Computed values

Within Meep, on r²SCAN+rVV10, Y4SbTe3 (Pm-3m, No. 221) is found to have a WGP extinction ratio at 365 nm of 14.8 dB and a wire-grid transmission for the passed polarisation at 365 nm of 71 %.